Simulation summary

DFT (r2SCAN) predicts that B at an interstitial site in Cu23Ag17 (space group No. 1) has a binding energy of one added B atom of -0.94 eV, a volume that one added B atom takes up of 8.0 Å³ and a change of the cell's net moment with one B atom added of 0.00 μB.

DFT (r2SCAN) predicts that B at an interstitial site in Ta6Al7 (space group No. 166) has a binding energy of one added B atom of -1.25 eV, a volume that one added B atom takes up of 10.8 Å³ and a change of the cell's net moment with one B atom added of 0.00 μB.

DFT (r2SCAN) gives interstitial B in NiIr3Si2 (space group P-4m2) (remark: sensitive to the k-mesh) a binding energy of one added B atom of 0.17 eV.

DFT (r2SCAN) gives interstitial B in ZrTiN2 (space group R-3m) a binding energy of one added B atom of -4.14 eV, a volume that one added B atom takes up of 8.6 Å³ and a change of the cell's net moment with one B atom added of 0.00 μB.

DFT (r2SCAN) predicts that interstitial B in B20 NiSi (space group P213) has a binding energy of one added B atom of -2.67 eV, a volume that one added B atom takes up of 8.7 Å³ and a change of the cell's net moment with one B atom added of 0.00 μB.

DFT (r2SCAN) gives B at an interstitial site in NbAsTe (space group No. 71) a binding energy of one added B atom of -2.49 eV, a volume that one added B atom takes up of 18.2 Å³ and a change of the cell's net moment with one B atom added of 0.00 μB.

DFT (r2SCAN) predicts that B at an interstitial site in V3N2 (space group No. 167) has a binding energy of one added B atom of -1.20 eV, a volume that one added B atom takes up of 5.2 Å³ and a change of the cell's net moment with one B atom added of 0.00 μB.

DFT (r2SCAN) gives B at an interstitial site in Hf8C4N (space group No. 166) a binding energy of one added B atom of 1.63 eV, a volume that one added B atom takes up of 8.5 Å³ and a change of the cell's net moment with one B atom added of 0.00 μB.

DFT (r2SCAN) predicts that B at an interstitial site in Pt5Al3 (space group No. 55) has a binding energy of one added B atom of -2.00 eV, a volume that one added B atom takes up of 13.3 Å³ and a change of the cell's net moment with one B atom added of 0.00 μB.

r2SCAN+rVV10 gives interstitial B in Cu3SbTe4 (space group I-42m) a binding energy of one added B atom of -2.04 eV, a volume that one added B atom takes up of 8.2 Å³ and a change of the cell's net moment with one B atom added of 0.00 μB.

DFT (r2SCAN) predicts that B at an interstitial site in Ta2NbC2 (space group No. 15) has a binding energy of one added B atom of 1.30 eV, a volume that one added B atom takes up of 5.0 Å³ and a change of the cell's net moment with one B atom added of 0.00 μB.

DFT (r2SCAN) predicts that interstitial B in Mn4Si7 (space group P-4c2) has a binding energy of one added B atom of -2.68 eV, a volume that one added B atom takes up of 7.5 Å³ and a change of the cell's net moment with one B atom added of 2.99 μB.

DFT (r2SCAN) gives interstitial B in HfNb3C4 (space group Pm-3m) a binding energy of one added B atom of -2.70 eV, a volume that one added B atom takes up of 8.7 Å³ and a change of the cell's net moment with one B atom added of 0.00 μB.

DFT (r2SCAN) predicts that B at an interstitial site in Ni2Pd (space group No. 139) has a binding energy of one added B atom of 0.02 eV, a volume that one added B atom takes up of 7.3 Å³ and a change of the cell's net moment with one B atom added of -1.74 μB.

DFT (r2SCAN) gives B at an interstitial site in ScTi2N (space group No. 65) a binding energy of one added B atom of -0.33 eV, a volume that one added B atom takes up of 8.8 Å³ and a change of the cell's net moment with one B atom added of 0.00 μB.

DFT (r2SCAN) gives B at an interstitial site in Nb2Mo2AlC3 (space group No. 194) (remark: with one C atom pushed out of its site) a binding energy of one added B atom of -0.46 eV and a volume that one added B atom takes up of 3.2 Å³.

DFT (r2SCAN) gives B at an interstitial site in Hf3Si (space group No. 86) a binding energy of one added B atom of 0.14 eV, a volume that one added B atom takes up of 6.0 Å³ and a change of the cell's net moment with one B atom added of 0.00 μB.

DFT (r2SCAN) gives B at an interstitial site in FeIr2 (space group No. 71) a binding energy of one added B atom of -0.48 eV, a volume that one added B atom takes up of 9.0 Å³ and a change of the cell's net moment with one B atom added of 1.49 μB.

DFT (r2SCAN) predicts that interstitial B in GdH2 (space group Fm-3m) has a binding energy of one added B atom of -2.20 eV, a volume that one added B atom takes up of 8.3 Å³ and a change of the cell's net moment with one B atom added of 0.00 μB.

DFT (r2SCAN) gives interstitial B in Ta3Al2C (space group P4132) (remark: with one C atom pushed out of its site) a binding energy of one added B atom of -1.54 eV and a volume that one added B atom takes up of 9.1 Å³.

DFT (r2SCAN) predicts that B at an interstitial site in D022 titanium trialuminide (space group No. 139) has a binding energy of one added B atom of -0.97 eV, a volume that one added B atom takes up of 10.2 Å³ and a change of the cell's net moment with one B atom added of 0.00 μB.

DFT (r2SCAN) predicts that interstitial B in Mg6Zn7 (space group R-3m) has a binding energy of one added B atom of -1.92 eV, a volume that one added B atom takes up of 9.9 Å³ and a change of the cell's net moment with one B atom added of 0.00 μB.

DFT (r2SCAN) gives B at an interstitial site in hexagonal gadolinium indate (remark: may include the filling of a band) a binding energy of one added B atom of -1.65 eV.

DFT (r2SCAN) gives B at an interstitial site in V5SiC2 (space group No. 140) (remark: with one C atom pushed out of its site) a binding energy of one added B atom of -1.51 eV and a volume that one added B atom takes up of 7.2 Å³.

DFT (r2SCAN) predicts that B at an interstitial site in TaRu7 (space group No. 187) has a binding energy of one added B atom of 0.19 eV, a volume that one added B atom takes up of 8.1 Å³ and a change of the cell's net moment with one B atom added of 0.00 μB.

DFT (LDA) gives interstitial B in Ti3NbC2 (space group R-3m) a binding energy of one added B atom of 1.09 eV, a volume that one added B atom takes up of 7.8 Å³ and a change of the cell's net moment with one B atom added of 0.00 μB.

DFT (r2SCAN) gives B at an interstitial site in Ti3N2 (space group No. 167) a binding energy of one added B atom of -0.13 eV, a volume that one added B atom takes up of 5.1 Å³ and a change of the cell's net moment with one B atom added of 0.00 μB.

r2SCAN+rVV10 predicts that B at an interstitial site in MgCd3Te4 (space group No. 38) has a binding energy of one added B atom of -4.36 eV, a volume that one added B atom takes up of 19.2 Å³ and a change of the cell's net moment with one B atom added of 1 μB.

DFT (r2SCAN) gives interstitial B in Y2HfN3 (space group Immm) a binding energy of one added B atom of -3.08 eV, a volume that one added B atom takes up of 16.3 Å³ and a change of the cell's net moment with one B atom added of 0.00 μB.

DFT (LDA) predicts that B at an interstitial site in YRh4Ge6 (space group No. 121) has a binding energy of one added B atom of -1.97 eV, a volume that one added B atom takes up of 4.6 Å³ and a change of the cell's net moment with one B atom added of 0.00 μB.

DFT (r2SCAN) predicts that B at an interstitial site in K2NiF4-type Ba2ZrO4 (remark: with one O atom pushed out of its site) has a binding energy of one added B atom of -3.11 eV and a volume that one added B atom takes up of 18.1 Å³.

DFT (r2SCAN) gives interstitial B in CrB-type ScSi (space group Cmcm) a binding energy of one added B atom of -1.50 eV, a volume that one added B atom takes up of 6.7 Å³ and a change of the cell's net moment with one B atom added of 0.00 μB.